1. CHCHCCHCHCHCC adsorbed on Rh(100): rev-vdW-DF2 minimum bond length from adsorbed-species carbon to surface rhodium 1.96 Å, longest C–C bond in the adsorbed species 1.46 Å